Computed values

ordinary germanium-germanium bond near the boundary between nitridated GeO2 and the Ge(001) surface, at a depth of 0.1 Å in amorphous GeO2 from interface 2, with 3 Ge and 1 O nearest neighbors by hybrid DFT (HSE06) (remark: one site in one model; a metastable level; not converged with the cell's size; this method missed its lab check) -> vertical CTL (-1 → -2) referenced to the Ge VBM 0.69 eV, energy gained by relaxing the defect in charge state -2 from the geometry of charge state -1 0.20 eV, vertical CTL (-2 → -1) referenced to the Ge VBM 0.36 eV, energy gained by relaxing the defect in charge state -1 from the geometry of charge state -2 0.13 eV, ΔQ = (Σ mi ΔR_i²)^½ between charge states -1 and -2 3.4 amu^½ Å